According to r²SCAN, Cs4(HSeO4)(HSO4)3 [P1] has a mean Bader effective charge QB of Cs of 0.93 e, a mean Bader effective charge QB of H of 0.66 e, a mean Bader effective charge QB of Se of 2.94 e, a mean Bader effective charge QB of S of 4.03 e and a mean Bader effective charge QB of O of -1.34 e.
According to r²SCAN, Pd8AuGe2 [#71] has a mean Bader effective charge QB of Pd of -0.10 e, a mean Bader effective charge QB of Au of -0.20 e and a mean Bader effective charge QB of Ge of 0.52 e.
According to r²SCAN, Zr3NiIr2Zn2In [#38] has a mean Bader effective charge QB of Zr of 1.65 e, a mean Bader effective charge QB of Ni of -0.82 e, a mean Bader effective charge QB of Ir of -1.92 e, a mean Bader effective charge QB of Zn of -0.13 e and a mean Bader effective charge QB of In of -0.04 e.
At the r²SCAN level, Y3MgAg4 [#123] shows a mean Bader effective charge QB of Y of 1.60 e, a mean Bader effective charge QB of Mg of 1.46 e and a mean Bader effective charge QB of Ag of -1.57 e.
According to r²SCAN, LaAl4 [#139] has a mean Bader effective charge QB of La of 1.32 e and a mean Bader effective charge QB of Al of -0.33 e.
At the r²SCAN level, Hf2Mo3B4 [#62] shows a mean Bader effective charge QB of Hf of 1.64 e, a mean Bader effective charge QB of Mo of 0.52 e and a mean Bader effective charge QB of B of -1.21 e.
At the r2SCAN+rVV10 level, Na6InBr8 [#225] shows a mean Bader effective charge QB of Na of 0.87 e, a mean Bader effective charge QB of In of 1.09 e and a mean Bader effective charge QB of Br of -0.79 e.
At the r2SCAN+rVV10 level, (NH4)2MoO4 [#12] shows a mean Bader effective charge QB of N of -1.21 e, a mean Bader effective charge QB of H of 0.51 e, a mean Bader effective charge QB of Mo of 2.68 e and a mean Bader effective charge QB of O of -1.08 e.
At the r²SCAN level, AuInGa4 [#12] shows a mean Bader effective charge QB of Au of -0.99 e, a mean Bader effective charge QB of In of 0.55 e and a mean Bader effective charge QB of Ga of 0.11 e.
According to r2SCAN+rVV10, RbHgPuSe3 [Cmcm] has a mean Bader effective charge QB of Rb of 0.82 e, a mean Bader effective charge QB of Hg of 0.22 e, a mean Bader effective charge QB of Pu of 1.72 e and a mean Bader effective charge QB of Se of -0.92 e.
At the r2SCAN+rVV10 level, K4Sr2TiAs4 [#9] shows a mean Bader effective charge QB of K of 0.73 e, a mean Bader effective charge QB of Sr of 1.41 e, a mean Bader effective charge QB of Ti of 1.46 e and a mean Bader effective charge QB of As of -1.81 e.
At the r²SCAN level, YTaCo2 [#123] shows a mean Bader effective charge QB of Y of 1.42 e, a mean Bader effective charge QB of Ta of 0.96 e and a mean Bader effective charge QB of Co of -1.19 e.
According to r²SCAN, Ti5As2S [Pbam] has a mean Bader effective charge QB of Ti of 1.11 e, a mean Bader effective charge QB of As of -1.89 e and a mean Bader effective charge QB of S of -1.76 e.
According to r²SCAN, Ca2Ni3Ir [#166] has a mean Bader effective charge QB of Ca of 1.29 e, a mean Bader effective charge QB of Ni of -0.43 e and a mean Bader effective charge QB of Ir of -1.29 e.
According to r2SCAN+rVV10, YInSn2Br8 [#10] has a mean Bader effective charge QB of Y of 2.08 e, a mean Bader effective charge QB of In of 0.75 e, a mean Bader effective charge QB of Sn of 1.23 e and a mean Bader effective charge QB of Br of -0.66 e.
According to r²SCAN, Ce2Pt2Cd [#127] has a mean Bader effective charge QB of Ce of 1.52 e, a mean Bader effective charge QB of Pt of -1.40 e and a mean Bader effective charge QB of Cd of -0.23 e.